First-principles data

PBEsol predicts that ordered Zr0.5Ti0.5Si (Pmn2_1) (remark: without LO-TO splitting) has a highest phonon wavenumber at q = 0 (without LO–TO splitting) of 434 1/cm.

PBE predicts that BaFNSr (R3m) (remark: doubtful; without LO-TO splitting) has a highest phonon wavenumber at q = 0 (without LO–TO splitting) of 407 1/cm.

PBE gives AuCoAs2 (P-3m1) (remark: without LO-TO splitting) a highest phonon wavenumber at q = 0 (without LO–TO splitting) of 212 1/cm.

PBE+D3(BJ) predicts that ordered InTe0.5Se0.5 (R3m) (remark: without LO-TO splitting) has a highest phonon wavenumber at q = 0 (without LO–TO splitting) of 209 1/cm.

PET-OMAD-S (machine-learned potential) gives tantalum niobium carbide (Ta2Nb2C3) (R3m) (remark: without LO-TO splitting) a highest phonon wavenumber at q = 0 (without LO–TO splitting) of 693 1/cm.

PBE gives CN2Ti3 (P-3m1) (remark: without LO-TO splitting) a highest phonon wavenumber at q = 0 (without LO–TO splitting) of 643 1/cm.

PBEsol gives intermetallic AgCu2Al3 (P2/m) (remark: without LO-TO splitting) a highest phonon wavenumber at q = 0 (without LO–TO splitting) of 327 1/cm.

PBEsol predicts that hafnium molybdenum oxide (HfMoO5) (Pmn2_1) (remark: without LO-TO splitting) has a highest phonon wavenumber at q = 0 (without LO–TO splitting) of 946 1/cm.

EAM (force field) gives intermetallic FeNi6 (C2/m) (remark: without LO-TO splitting) a highest phonon wavenumber at q = 0 (without LO–TO splitting) of 307 1/cm.

PET-OMat-S (machine-learned potential) gives intermetallic Au2Cu5 (C2/m) (remark: without LO-TO splitting) a highest phonon wavenumber at q = 0 (without LO–TO splitting) of 218 1/cm.

PBE gives intermetallic NiIn2 (I4/mcm) (remark: without LO-TO splitting) a highest phonon wavenumber at q = 0 (without LO–TO splitting) of 187 1/cm.

SevenNet-l3i5+D3(BJ) (machine-learned potential) predicts that ordered Mg0.5Cd0.5Cl2 (C2/m) (remark: without LO-TO splitting) has a highest phonon wavenumber at q = 0 (without LO–TO splitting) of 287 1/cm.

PBEsol gives intermetallic AgInBi (Imm2) (remark: without LO-TO splitting) a highest phonon wavenumber at q = 0 (without LO–TO splitting) of 102 1/cm.

MACE-MPA-0 (machine-learned potential) gives indium aluminum oxide (InAlO3) (C2/m) (remark: without LO-TO splitting) a highest phonon wavenumber at q = 0 (without LO–TO splitting) of 752 1/cm.

SevenNet-0 (machine-learned potential) predicts that CoCuAl2 (Pmc21) (remark: without LO-TO splitting) has a highest phonon wavenumber at q = 0 (without LO–TO splitting) of 404 1/cm.

PBEsol gives AgHf2N3 (R-3m) (remark: without LO-TO splitting) a highest phonon wavenumber at q = 0 (without LO–TO splitting) of 682 1/cm.